Ti<sub>2</sub>AlC MAX phase
functional: LDA
atomic volume: 13 Å3/atom